According to r²SCAN, triclinic Cs3La3Te2S4 (P1, #1) has an average volume per atom of 37 Å^3/atom.